First-principles data

When Ta replacing Nb (Ta_Nb) in cubic perovskite NbBaO3 (on 1 of 7 sublattice sites) is calculated with DFT (LDA), the density of states N(E) averaged over approximately E_F ± 0.4 eV is 0.243 states/eV per atom. We ran MS-B86bl on tetragonal GaIn3Cu2 in P-4m2 and found that its density of states N(E) averaged over approximately E_F ± 0.4 eV is 0.311 states/eV per atom. We ran optPBE-vdW on a neutral Sc vacancy (V_Sc) in tetragonal NiSc2Mg in P4/mmm (simulation box of 32 atoms) and found that its density of states N(E) averaged over approximately E_F ± 0.4 eV is 0.788 states/eV per atom. When orthorhombic FeSrN2 in Cmce is calculated with DFT (r2SCAN), the density of states N(E) averaged over approximately E_F ± 0.4 eV is 0.611 states/eV per atom. We ran BEEF-vdW on the neutral H interstitial (H_i) in tetragonal CuNi9Fe2 in P4/mmm (simulation box of 48 atoms) and found that its density of states N(E) averaged over approximately E_F ± 0.4 eV is 0.869 states/eV per atom, its degree of spin polarisation around E_F is -57.17 %, its total magnetization of the cell is 42.5 μ_B and its max. atomic spin moment m_s is 2.816 μ_B. We ran v2-sregTM on Sc2HfS4 in Cmmm and found that its density of states N(E) averaged over approximately E_F ± 0.4 eV is 0.430 states/eV per atom. When neutral Zr on the Te site (Zr_Te) in trigonal AlZr6Te2 in P31m (simulation box of 27 atoms) is calculated with DFT (r2SCAN), the density of states N(E) averaged over approximately E_F ± 0.4 eV is 0.711 states/eV per atom. When monoclinic Al6NiCoPt2 in Pm is calculated with DFT (r2SCAN), the density of states N(E) averaged over approximately E_F ± 0.4 eV is 0.332 states/eV per atom and the mixing enthalpy with respect to P21/m PtNiAl3 and P21/m PtCoAl3 is -4.963 meV atom⁻¹. When monoclinic Al8Cu2Pt2Ca3Sr in Cm is calculated with DFT (PBEsol), the density of states N(E) averaged over approximately E_F ± 0.4 eV is 0.406 states/eV per atom and the mixing enthalpy with respect to Amm2 Sr2PtCuAl4 and Amm2 Ca2PtCuAl4 is 6.226 meV atom⁻¹. When MgIn2Bi in P4/mmm is calculated with DFT (LDA) (remark: doubtful), the density of states N(E) averaged over approximately E_F ± 0.4 eV is 0.437 states/eV per atom. When P replacing Se (P_Se) (next to 4 In) in rhombohedral In4MnMgSe8 in R3m (on 1 of 16 sublattice sites) is calculated with BEEF-vdW (remark: not the ground state), the density of states N(E) averaged over approximately E_F ± 0.4 eV is 0.172 states/eV per atom, the degree of spin polarisation around E_F is 82.65 %, the total magnetization of the cell is 8.956 μ_B and the max. atomic spin moment m_s is 4.131 μ_B. We ran DFT (PBEsol) on monoclinic Ni3Pt4W2 in C2/m and found that its density of states N(E) averaged over approximately E_F ± 0.4 eV is 0.562 states/eV per atom. We ran r2SCAN+rVV10 on hexagonal Cu2Mg in P63/mmc and found that its density of states N(E) averaged over approximately E_F ± 0.4 eV is 0.358 states/eV per atom. When La3Rh2InGa2 in Amm2 is calculated with DFT (PBEsol), the density of states N(E) averaged over approximately E_F ± 0.4 eV is 0.789 states/eV per atom, the G_Hill is 20.22 GPa, the Young's modulus E in the Hill approximation is 55.47 GPa, the highest Γ-point phonon frequency of the simulation cell is 183.7 cm-1, the mixing enthalpy with respect to P-62m La3Rh2In3 and P-62m La3Rh2Ga3 is -10.02 meV atom⁻¹ and the Poisson's ratio ν_H in the Hill approximation is 0.371. We ran DFT (PBEsol) on kingstonite (Rh3S4) in C2/m and found that its density of states N(E) averaged over approximately E_F ± 0.4 eV is 0.277 states/eV per atom. We ran hybrid DFT (HSE06) on a neutral Pd vacancy (site 5 of 5) in ZrPd14Au in P4/mmm (32-atom cell) and found that its density of states N(E) averaged over approximately E_F ± 0.4 eV is 0.765 states/eV per atom. We ran PBEsol+SOC on tetragonal Al2AgNi in P4/mmm and found that its density of states N(E) averaged over approximately E_F ± 0.4 eV is 0.274 states/eV per atom. We ran DFT (LDA) on trigonal Ti2ScBa3O9 in P-3m1 and found that its density of states N(E) averaged over approximately E_F ± 0.4 eV is 0.547 states/eV per atom, its degree of spin polarisation around E_F is -16.74 % and its max. atomic spin moment m_s is 0.116 μ_B. When Au replacing Ni (Au_Ni) (next to 2 Co, 3 Ni and 6 Si) in orthorhombic Ni3Co3Si4 in Pmm2 (on 1 of 12 sublattice sites) is calculated with DFT (r2SCAN), the density of states N(E) averaged over approximately E_F ± 0.4 eV is 0.537 states/eV per atom, the degree of spin polarisation around E_F is -20.56 %, the total magnetization of the cell is 11.14 μ_B and the max. atomic spin moment m_s is 1.431 μ_B. When neutral Sb on the Ga site (Sb_Ga) in tetragonal Ga2Ni5Sb in I4/mmm (simulation box of 32 atoms) is calculated with HISS, the density of states N(E) averaged over approximately E_F ± 0.4 eV is 0.331 states/eV per atom. We ran DFT (PBEsol) on a substitutional Sc dopant (Sc_Ti) (site 1 of 2) in monoclinic titanium (Ti) in C2/m (on 1 of 36 sublattice sites) and found that its density of states N(E) averaged over approximately E_F ± 0.4 eV is 1.429 states/eV per atom. We ran HSE03 on Zr2NiPt in Pmc21 and found that its density of states N(E) averaged over approximately E_F ± 0.4 eV is 0.650 states/eV per atom. We ran DFT (r2SCAN) on Cl replacing Se (Cl_Se) (site 4 of 4) in triclinic Pt2SnTiSe8 in P-1 (on 1 of 16 sublattice sites) and found that its density of states N(E) averaged over approximately E_F ± 0.4 eV is 0.235 states/eV per atom. We ran optPBE-vdW on hexagonal In4Ni2Sc3 in P-6 and found that its density of states N(E) averaged over approximately E_F ± 0.4 eV is 0.457 states/eV per atom.